We ran RPA@r2SCAN on B2PSb [Pmc2_1] and found that its formation energy per atom is -0.03 eV/atom.
When Pb4CdSe5 [I4/mmm] is calculated with r2SCAN, the formation energy per atom is -0.66 eV/atom.
When Mg2SnSiN4 [I-4] is calculated with MACE-MPA-0 (machine-learned potential), the formation energy per atom is -0.78 eV/atom.
When La2VNiO6 [R-3] is calculated with PBEsol (remark: not the ground state), the formation energy per atom is -2.73 eV/atom.
When PdNi [Cmcm] (FM state) is calculated with r2SCAN, the formation energy per atom is 0.06 eV/atom.
When Hf6RuRh [I4/mmm] is calculated with HSE06, the formation energy per atom is -0.44 eV/atom.
When Mg3Hg3Se5Te [P3m1] is calculated with r2SCAN, the formation energy per atom is -0.80 eV/atom.
We ran PBEsol on Cs3CrO8 [I-42m] and found that its formation energy per atom is -1.25 eV/atom.
We ran r2SCAN on Ag2SnTiTe4 [Fmm2] and found that its formation energy per atom is -0.31 eV/atom.
When SrMgYTaO6 [F-43m] is calculated with SCAN+rVV10, the formation energy per atom is -3.32 eV/atom.
We ran MACE-MPA-0 (machine-learned potential) on Ge4Se5S [C2/m] (remark: doubtful: it relaxed to a cell whose proportions differ from the given one's by over 8%) and found that its formation energy per atom is -0.15 eV/atom.
When Al4NP2As [P3m1] is calculated with PET-MAD-S 1.6 (machine-learned potential), the formation energy per atom is -0.64 eV/atom.